DFT results

vdW-DF-cx run on As2S3 in R3c finished: E_f = -0.12 eV per atom; vs observed: As2S3 (orpiment, P21/c): formation enthalpy -96.2 kJ/mol (298.15 K)
r²SCAN+U run on Ba2FeVO5 in I4mm finished: E_f = -2.48 eV per atom